Simulation summary

Co2Rh3Pd (Cmcm, no. 63) by r²SCAN with spin–orbit coupling -> Pd orbital moment for magnetization along the a axis 0.022 μ_B, orbital magnetic moment of palladium with spins along the b axis 0.022 μ_B
LiCa3RuO6 (R-3c, no. 167) by r²SCAN with spin–orbit coupling -> Ru orbital moment for magnetization along the c axis -0.011 μ_B, Ru orbital moment for magnetization along the a axis -0.012 μ_B